DFT-PBEsol run on tetragonal ordered In0.125Ga0.875Se in P-42m finished: calculated density = 5.633 g/cm^3, nearest-neighbor distance averaged over all atoms = 2.626 Å, a = 7.590 Å, cell length c = 6.318 Å, mean In–neighbor distance (4 nearest neighbors) = 2.593 Å, mean Ga–neighbor distance (4 nearest neighbors) = 2.854 Å
DFT-PBE run on cubic Laves phase LaNi2 finished: density of states within about 0.4 eV of the Fermi energy = 0.704 states/eV per atom
PBEsol+D3 run on tetragonal ordered Ge0.5Si2.5N4 in I-4, neutral missing nitrogen atom (next to 3 Si), 28-atom cell finished: cell spin magnetic moment = 0.958 μB, largest on-site spin moment = 0.286 μB
DFT-r2SCAN run on tetragonal ordered Ge2.5Si0.5N4 in I-4, sulfur atom occupying a nitrogen lattice site (next to 3 Ge), 6.25% S finished: calculated max. energy gap near E_F = 1.611 eV, calculated E_LUMO − E_HOMO = 0.000 eV
revPBE run on monoclinic LiAgBi2I8 in C2/m (remark: doubtful: it includes the strain energy of another functional's geometry) finished: alloy formation enthalpy from the Imma parent compounds AgBiI4 and LiBiI4 = 0.806 meV atom⁻¹
DFT-PBEsol run on monoclinic ordered Si0.125Ge0.875 in Cm, neutral germanium-on-silicon antisite, 32-atom cell, Si-rich (remark: doubtful: it includes the strain energy of another functional's geometry) finished: formation energy E_f = -0.1 eV
DFT-PBE run on monoclinic NaLi2N3C3O3 in Cm finished: compression modulus = 19 GPa
MACE-MPA-0 (machine-learned potential) run on WTiTe4, nanosheet finished: enthalpy of formation = -0.3 eV/atom
DFT-PBE run on CaZn2As2 in P-3m1, (11-20) surface, 8.4 Å film finished: VBM depth below vacuum = 4.2 eV
PW91 run on chalcopyrite ZnSiP2 (110) in I-42d, 13.4 Å film finished: VBM depth below vacuum = 5.6 eV
HSE06@PBE run on rhombohedral ordered Ge0.75Si0.25 (11-20) in R3m, 11.8 Å film, hydrogen-capped finished: calculated minimum direct energy gap = 1.496 eV
DFT-PBEsol run on Fe2CoNi2 in I4/mmm, Ag substituting for Ni, 1 in 10 finished: substitution energy = 1.1 eV
DFT-r2SCAN run on rhombohedral Cd3ZnSeTe3 in R3m, neutral cadmium-on-zinc antisite, 32-atom cell finished: average outward displacement of the defect's nearest neighbors = 0.128 Å, maximum atomic displacement in the host lattice = 0.168 Å
PET-OMat-S (machine-learned potential) run on trigonal InGa3Al2P6 in P3m1 finished: c44 = 36.59 GPa, ν_H = 0.255, empirical-model Hv = 6.544 GPa
B3LYP run on α-Ge (remark: doubtful: the run may have ended in a false, metastable or unconverged electronic or spin state) finished: calculated bandgap = 0.0 eV
rSCAN run on cubic K2NiF6 in Fm-3m finished: calculated bandgap = 2.1 eV